Al₄RhRu₃ (space group #139), (1 0 0)-oriented surface, film 6.3 angstroms in thickness | DFT-r2SCAN | mean distance to the closest neighbouring atom: 2.551 angstrom | z_max − z_min of the slab's atomic positions: 4.191 angstrom | shortest interatomic distance: 2.538 angstrom